DFT results

- Pb2ScSbO6 in R3: r²SCAN E_f -2.06 eV atom⁻¹